Computed values

TlAu3Mg2La3 (Amm2), Mg_Tl + Tl_Mg antisite pair, charge: 0; r²SCAN; close anti-site pair energy: 0.25 eV